Computed values

| formula | case | theory | remark | isotropic hyperfine coupling constant of ¹⁸¹Ta [MHz] |
|---|---|---|---|---|
| m-hafnia | interstitial Ta (Ta$_{i}$), charge 0, spin 1/2, about C1 symmetry, nucleus: Ta with 6 O at 2.07 to 2.35 Å and 3 Hf at 2.60 to 2.83 Å, part of the defect and with the most spin | DD-PBE0 on HSE06 geometries | transition-metal guests' couplings missed their lab check; much of the isotropic part may be the PAW potential's error; the PAW potential made test molecules' isotropic parts too large; the orbital term is left out, and may be large; the isotropic part lacks core polarization | 193 |